First-principles data

## SnAl4O7 in Pmn21, vanadium atom occupying an aluminum lattice site, site 4b, x/a = 0.24, y/b = 0.67, z/c = 0.01
r2SCAN with HSE06 band edges results
ZPL (e⁻ capture at q = +1): 2.72 eV
Franck–Condon shift for electron capture at charge +1: 1.65 eV
average vibrational quantum for electron capture by a centre of charge +1: 64 meV
classical ΔEb for nonradiative electron capture at charge +1: 0.17 eV
peak emission energy Eem for electron capture at charge +1 (if radiative): 1.06 eV
emission linewidth at 300 K for electron capture by the +1 charge state: 0.83 eV

## Al17O21N3 in P1, Al on N's site, site 1a at 0.48 0.24 0.51
r2SCAN with HSE06 band edges results
ZPL position for hole capture by a center of charge 0: 4.50 eV
lattice relaxation energy for hole capture by the 0 charge state: 1.35 eV
average phonon energy for hole capture in charge state 0: 67 meV
lower-bound estimate of the Huang–Rhys parameter S for hole trapping in charge state 0: 20.1
classical activation energy for non-radiative capture of a hole by the defect with charge 0: 1.83 eV
PL band maximum ħω_max for radiative capture of a VBM hole in charge state 0: 3.14 eV

## AlTaO4 (aluminum tantalate) in I41md, tungsten atom occupying a tantalum lattice site
r2SCAN with HSE06 band edges results
ZPL position for hole capture by a center of charge 0: 2.93 eV
lattice relaxation energy for hole capture by the 0 charge state: 1.03 eV
average phonon energy for hole capture in charge state 0: 81 meV
PL band maximum ħω_max for radiative capture of a VBM hole in charge state 0: 1.90 eV
spectral width of the emission at T = 300 K (h⁺ capture, initial q = 0): 0.71 eV

## diamond cubic silicon, substitutional sodium dopant
DFT-HSE06 results
ZPL (e⁻ capture at q = +1): 0.74 eV
Franck–Condon shift for electron capture at charge +1: 0.07 eV
peak emission energy Eem for electron capture at charge +1 (if radiative): 0.66 eV
emission linewidth at 300 K for electron capture by the +1 charge state: 0.14 eV

## gamma-GaSe in R3m, Se vacancy, site 3a at 0 0 0.48
DD-RSH-CAM results
remark: further charges may be stable
ZPL position for hole capture by a center of charge -1: 1.44 eV
lattice relaxation energy for hole capture by the -1 charge state: 0.46 eV
average phonon energy for hole capture in charge state -1: 19 meV
lower-bound estimate of the Huang–Rhys parameter S for hole trapping in charge state -1: 24.2
classical activation energy for non-radiative capture of a hole by the defect with charge -1: 0.52 eV
PL band maximum ħω_max for radiative capture of a VBM hole in charge state -1: 0.98 eV

## BaTe2F10 in C2/c, lanthanum atom occupying a barium lattice site
r2SCAN+rVV10 with HSE06 band edges results
ZPL position for hole capture by a center of charge -1: 4.28 eV
lattice relaxation energy for hole capture by the -1 charge state: 1.38 eV
average phonon energy for hole capture in charge state -1: 41 meV
PL band maximum ħω_max for radiative capture of a VBM hole in charge state -1: 2.90 eV
spectral width of the emission at T = 300 K (h⁺ capture, initial q = -1): 0.69 eV

## Zn4P6N12S in I-43m, sulfur antisite on the zinc site
r2SCAN with HSE06 band edges results
ZPL (e⁻ capture at q = -1): 2.93 eV
Franck–Condon shift for electron capture at charge -1: 0.68 eV
average vibrational quantum for electron capture by a centre of charge -1: 55 meV
lower limit of the Huang-Rhys parameter for electron capture at q = -1: 12.4
classical ΔEb for nonradiative electron capture at charge -1: 1.85 eV
peak emission energy Eem for electron capture at charge -1 (if radiative): 2.25 eV

## Ca2LaNbO6 in R3, W on Nb's site
r2SCAN with HSE06 band edges results
ZPL position for hole capture by a center of charge 0: 4.14 eV
lattice relaxation energy for hole capture by the 0 charge state: 1.04 eV
average phonon energy for hole capture in charge state 0: 79 meV
lower-bound estimate of the Huang–Rhys parameter S for hole trapping in charge state 0: 13.1
classical activation energy for non-radiative capture of a hole by the defect with charge 0: 2.32 eV
PL band maximum ħω_max for radiative capture of a VBM hole in charge state 0: 3.11 eV